- calcium platinum silicide (Ca2Pt3Si) (R-3m): HSE06 density of states within about 0.2 eV of the Fermi energy 0.271 states/eV per atom